crystal  space group  method  remark  highest-frequency Γ mode without LO–TO splitting [cm^-1]
ordered Hf0.5Zr0.5SnS4  I-4m2, #119  PET-MAD-S 1.6 (machine-learned potential)  without LO-TO splitting  427
AsMgPt  F-43m, #216  PET-OMat-S (machine-learned potential)  without LO-TO splitting  248
CHfN4Zr4  Imm2, #44  PBEsol  without LO-TO splitting  584
CoFePt2  I4/mmm, #139  SevenNet-l3i5 (machine-learned potential)  without LO-TO splitting  246
SiTe4Tl2Zn  I-42m, #121  PET-OMat-S (machine-learned potential)  without LO-TO splitting  338
Ag2AlPd2  I4/mmm, #139  EAM (force field)  doubtful: it relaxed to a cell whose proportions differ from the given one's by over 8%; without LO-TO splitting  284
Ni2Cu3Al3  P-62m  MACE-MPA-0 (machine-learned potential)  without LO-TO splitting  348
AsS3Sc4  I4/mmm, #139  PBEsol  without LO-TO splitting  326